Formula; Symmetry; System; Method; Result
Mg4Zr5; I4/mmm, tetragonal; (100) facet, film thickness 9.4 Å; PBEsol; WF 3.44 eV
MgCd6Se3Te4; R3m, rhombohedral; point defect V_Te^{0} (site 1 of 4), supercell size: 42 atoms; HSE06; "calculated largest energy gap near the Fermi level 1.250 eV; calculated energy of the lowest unoccupied state relative to the highest occupied state 1.250 eV"
PtNi2Sn4; R-3m, rhombohedral; -; PBEsol; volume per atom 18.9 Å³/atom
Ti3Cu2Al; P4/mmm, tetragonal; point defect H_i^{0}, supercell size: 24 atoms; r²SCAN; density of electronic states g(E) within roughly 0.4 eV on either side of the Fermi level 0.941 states/eV per atom
MgTaRuCo; F-43m; Ni substituting for Co, 1 in 8; r²SCAN; density of electronic states g(E) within roughly 0.4 eV on either side of the Fermi level 0.352 states/eV per atom
Ni3Bi2Te2; C2/m, monoclinic; -; PBEsol; Debye temperature from elastic constants 236.1 K
HgMg2Te2Se; P3m1, trigonal; -; PBEsol; "a-axis lattice constant 4.483 Å; lattice parameter c 10.90 Å; mass density 5.104 g/cm3; avg. NN distance r_NN 2.688 Å; mean interatomic distance between tellurium and its 4 nearest neighbouring atoms 2.774 Å"
Ti3Ir4In; P4/mmm; Pb substituting for In, 1 in 4; r²SCAN; density of electronic states g(E) within roughly 0.4 eV on either side of the Fermi level 0.613 states/eV per atom
AgBC4N4; P-43m; -; DD-RSH-CAM; "calculated largest energy gap near the Fermi level 8.805 eV; calculated energy of the lowest unoccupied state relative to the highest occupied state 8.805 eV"
Sr5Mg; P-62m, hexagonal; -; TM; density of electronic states g(E) within roughly 0.2 eV on either side of the Fermi level 1.113 states/eV per atom
Li2HCl; R-3m, rhombohedral; (11-20) facet, film thickness 11.6 Å; r2SCAN+D3(BJ); E_vac − E_CBM 1.39 eV
CdZnIn4O8; C2/m; neutral O vacancy (next to 3 In and 1 Zn), 28-atom cell, from the pure elements; r²SCAN; energy of formation 3.81 eV